Calculated properties

Q: What does PET-OMat-S (machine-learned potential) give for HfTiCu (I4mm)?
A: The polycrystalline shear modulus in the Voigt-Reuss-Hill approximation is 52.07 GPa, the polycrystalline Young's modulus (Hill) is 135.8 GPa, the C11 is 184.9 GPa, the C12 is 64.01 GPa, the C13 is 96.00 GPa and the C33 is 156.9 GPa.

Q: What does HSE06 give for VSiC2 (R3m)?
A: The electronic DOS in a window of about ±0.2 eV centered on the Fermi energy is 0.321 states/eV per atom and the Fermi-surface average of vF is 3.691 10⁵ m/s.

Q: What does HSE06 give for Mg5Se2Te3 (I-4m2)?
A: The lowest zone-center optical phonon frequency (negative if imaginary) is 42.03 cm^-1.

Q: What does HSE06 give for LaRh2Pd4 (I4/mmm)?
A: The calculated band-gap energy is 0.00 eV.

Q: What does MS-PBEl give for BaZnSi3 (I4mm)?
A: The electronic DOS in a window of about ±0.2 eV centered on the Fermi energy is 0.305 states/eV per atom.

As measured, LaYO3 (Pnma) has a static permittivity of 29 (film, La2O3 and Y2O3 combined 1:1).
Task: estimate the r2SCAN+D3(BJ)-ATM result for orthorhombic LaYO3 (Pnma) (at 3 GPa).
Answer: static dielectric constant 35.3

Task: estimate the vdW-DF result for Mo3WO12 (Cm) (-1.2% biaxial strain in the (001) plane).
Answer: V/N 14.8 A^3/atom

Task: estimate the HSE06 result for Y2Ni2GeSi (P-6m2).
Answer: electronic DOS in a window of about ±0.2 eV centered on the Fermi energy 0.496 states/eV per atom

Task: estimate the HSE06 result for Cs5H3F2 (C2/m) (-2.4% biaxial strain parallel to (001)).
Answer: calculated minimum direct energy gap 3.883 eV

Q: What does PBEsol give for HfZr3O (Pm-3m)?
A: The formation enthalpy is -1.18 eV per atom.

Task: estimate the rVV10 result for VS2 (R-3m) (+0.8% biaxial strain parallel to (0001)).
Answer: magnetization M 0.19 μ_B/atom

Task: estimate the r2SCAN+rVV10 result for Mo2Al (I4/mcm).
Answer: calculated band-gap energy 0.00 eV

Q: What does PBEsol give for Al5Sb3Te3 (Pmm2)?
A: The hole eff. mass (directional harmonic avg.) is 0.580 mₑ, the polycrystalline shear modulus in the Voigt-Reuss-Hill approximation is 20.07 GPa, the polycrystalline Young's modulus (Hill) is 50.93 GPa, the polycrystalline Poisson's ratio ν (Hill average) is 0.269 and the polycrystalline longitudinal sound velocity is 3.804 km s⁻¹.

Task: estimate the r²SCAN result for Ni2C (P-62m).
Answer: formation enthalpy 0.35 eV per atom

Q: What does OFR2 give for PtRhCu2 (Cmmm) (lattice parameters set to PtAgCu2 values)?
A: The electronic DOS in a window of about ±0.2 eV centered on the Fermi energy is 1.506 states/eV per atom, the Fermi-surface average of vF is 2.578 10⁵ m/s, the spin polarization near the Fermi level is -9.88 % and the highest spin magnetic moment among all atomic sites is 0.212 Bohr magnetons.

Q: What does BEEF-vdW give for In2Te (P-3m1)?
A: The electronic DOS in a window of about ±0.2 eV centered on the Fermi energy is 0.169 states/eV per atom and the Fermi-surface average of vF is 5.654 10⁵ m/s.